DFT results

formula  symmetry  case  theory  remark  result
Al centre with 3 N(CH3)2 groups adsorbed at the Al/Ir-terminated (110) face of IrAl  -  -  optB88-vdW//rev-vdW-DF2  the same calculation in rev-vdW-DF2 missed its lab check  adsorption energy (negative if bound) -3.14 eV; formation energy (against Al(s), CH4(g), NH3(g) and H2(g)) 1.49 eV
dissociation step *CHNH2 → *NH2 + *CH on the (111) facet of NiSi terminated by both Ni and Si  -  -  r2SCAN+rVV10//rev-vdW-DF2  not checked against measurements  reaction energy (each species adsorbed separately) -0.59 eV
SiH(NMe2)3 adsorbed on hydroxylated bixbyite Y2O3(111), with 3.1 bridging OH per nm²  -  coverage 0.52 per nm², intact  r2SCAN+rVV10  -  shortest bond from adsorbate N to surface Y 2.73 Å; shortest bond from adsorbate H to surface Y 2.40 Å; shortest bond from adsorbate Si to surface O 1.67 Å; largest change in Si-H bond length on adsorption 0.193 Å; largest change in Si-N bond length on adsorption 0.113 Å; largest change in C-H bond length on adsorption 0.017 Å
Cu diffusion along the (21-31) twin boundary in hcp Ru  -  -  r²SCAN  this method missed its lab check  activation energy including any defect formation (along [-12-1-3]) 2.44 eV; activation energy including any defect formation (in the plane, perpendicular to [-12-1-3]) 3.05 eV; activation energy in the easiest direction minus the bulk's -2.30 eV; activation energy in the easiest direction minus the bulk's, plus the segregation energy -3.00 eV
a-InGaZnO (In:Ga:Zn = 2:3:1)  -  11 O atoms (those within 4 Å of the defect) at an O vacancy (charge 0; the missing O was bonded to 1 In and 3 Ga; nearest metals In at 1.8 Å, Ga at 2.0 Å, Ga at 2.3 Å, Ga at 2.3 Å and Zn at 3.5 Å)  r²SCAN  not checked against measurements; a learned potential made the glass  mean initial-state O 1s binding-energy shift (relative to the same atoms without the defect) 0.20 eV
germanium (space group Fd-3m) substitutionally doped with tin to 3.4×10²⁰ atoms/cm³ (0.781 atomic percent)  -  neutral dopants on a regular lattice, r2SCAN cell of the dopant-free crystal  r²SCAN  -  mean linear lattice strain if the cell were freed 0.126 %; linear lattice strain per dopant density 3.68 Å³
Gd,Ti-codoped m-ZrO2 (P21/c), 12.5% Gd and 6.25% Ti per cation site, compensating V_O on 3.12% of O sites  -  0 GPa, Zr26Gd4Ti2O62 quasirandom supercell, single configuration  r²SCAN  -  mean static permittivity (at fixed strain) 22.8; lowest principal static permittivity (at fixed strain) 17.2; middle principal static permittivity (at fixed strain) 22.1; highest principal static permittivity (at fixed strain) 29.1
tungsten disilicide (WSi2)  I4/mmm, tetragonal  off-center N on the W site  r²SCAN  -  relaxation volume (225-site supercell) 0.5 Å³; distance from the defect atom to the nearest Si atom 1.72 Å; displacement of the N defect atom from the center of its site 1.23 Å; Bader charge of the N defect atom -2.44 e
F⁻-induced rupture of the Si–Si bond in the model SiGeSn cluster Si(SiH3)(SnH3)(OH)-SiH3 in water  -  associative attack at 1 molar etchant, with 3 more water molecules included explicitly  r2SCAN-D4/SMD//B3LYP-D4  this method missed its lab check  Gibbs energy of the reactant complex relative to the separated reactants (25 °C) 14.1 kJ/mol; Gibbs energy of the first transition state relative to the separated reactants (Si-F forms, 25 °C) 36.4 kJ/mol; Gibbs energy of the first intermediate relative to the separated reactants (adduct, 25 °C) 14.2 kJ/mol; Gibbs energy of the second transition state relative to the separated reactants (Si-Si breaks, 25 °C) 74.5 kJ/mol; Gibbs energy of the second intermediate relative to the separated reactants (with the bond broken and a new group on the center, 25 °C) 56.1 kJ/mol; Gibbs energy of the third transition state relative to the separated reactants (H transfer, 25 °C) 48.6 kJ/mol
gaseous RuOBr2  -  name: dibromooxoruthenium  r2SCAN-D4//ωB97X-D3(BJ)  not checked against measurements  anion vertical detachment energy 2.87 eV
copper (Cu)  Fm-3m, cubic  cleavage along a (111) plane doped with Fe at Cu sites, Fe coverage 4.52 atoms nm⁻² or 1 per 4 primitive 1×1 cells, no net cell charge, cleavage through a 2.06 Å interlayer gap  r²SCAN  not checked against measurements  relaxed work of separation (both faces together) 3.17 J/m²
a-Ga2O3  -  O atom (of a hydroxyl; neighbours Ga at 1.92 Å (which has 4 O), Ga at 1.93 Å (5 O); H at 0.968 Å; 0.97 Å from the defect) at interstitial H (charge +1; as a hydroxyl; nearest metals Ga at 2.5 Å, Ga at 2.6 Å, Ga at 2.9 Å, Ga at 3.0 Å and Ga at 3.3 Å)  r²SCAN  not checked against measurements; a learned potential made the glass; without the cell's charged background, about 0.2 eV higher per unit of positive charge; with the core hole its sign may differ  initial-state O 1s binding-energy shift (relative to its element's mean in the defect-free film) 1.24 eV; initial-state O 1s binding-energy shift (relative to the same atom without the defect) 1.59 eV
electron-impact fragmentation of BO(OH) gas into the cation B(OH)⁺ and the atomic anion O⁻  -  -  r2SCAN-D4//ωB97X-D3(BJ)  not checked against measurements  thermochemical threshold energy at 0 K 15.72 eV
pristine RuAl (110) facet  -  Ti atom (bonded to 4 Br, and to Ru of the surface) of intact adsorbed TiBr4, θ = 1.00 nm⁻²  RPBE ΔSCF on r2SCAN+rVV10 geometries  not checked against measurements; partly dissociated, with a bond stretched by over 18%; at best metastable, as a reacted form is lower; less sure for a transition metal in a compound  core-level Ti 2p3/2 binding-energy shift (relative to Ti bonded to 4 Br in gaseous TiBr4, after adding the adsorbate-free surface's work function) -4.58 eV
hexagonal wurtzite ZnO(0001) surface hydroxylated with 5.6 bridge-bonded OH per nm²  -  reaction O-H* + SiH2Cl2 → O-SiH2Cl* + HCl (first ligand exchange), 1.08 nm² surface cell  r2SCAN+rVV10  a more strongly bound state lies off this path; the polar slab has an unscreened field; the saddle covers only part of the step  zero-point correction to the activation barrier (from the adsorbed state) -0.03 eV
[Al(H2O)6]³⁺(aq) + SO3²⁻(aq) ⇌ [Al(HSO3)(OH)(H2O)4]⁺(aq) + H2O  -  ligand, in any protonation state: sulfite  PBE0-D3(BJ)/SMD//B3LYP-D4 with no outer waters  the same calculation in ωB97M-V/SMD missed its lab check; the method's mean absolute error on like measurements is 8.8 log units  log10 of the binding constant at 25 °C 26.6